compound	case	method	remark	energy referenced to the polar state [meV per 4-atom cell]
single layer of SnS-type PbTe	paraelectric phase, on the ferroelectric lattice	DFT-LDA	not checked against measurements; it has no polar well	0.00
SnS-type monolayer of Pb2SSe (Pb and S above, Pb and Se below)	paraelectric phase, on the ferroelectric lattice	DFT-LDA	not checked against measurements; it has no polar well	0.00